Simulation summary

crystal	symmetry	method	result
RuPdAs6	Pn-3	r²SCAN+rVV10	shear modulus 78 GPa; Young's modulus 193 GPa
LaCo3	Pnma	DFT (r2SCAN)	density 7.59 g/cm³; energy above competing phases 143 meV/atom; cohesive energy 4.42 eV/atom; states at Fermi level 0.57 per eV per atom